Calculated properties

transition-state theory on CCSD(T)//PBE0-D3(BJ) run on the gas-phase reaction NiHBr → Ni + HBr (remark: not checked against measurements; the saddle lies below the separated products; a ground state's spin is unsure; the program warned about an electronic state) finished: log10 k_uni (s⁻¹) in the high-pressure limit at 200 °C = -6.5, log10 k_uni (s⁻¹) in the high-pressure limit at 300 °C = -3.1, log10 k_uni (s⁻¹) in the high-pressure limit at 400 °C = -0.6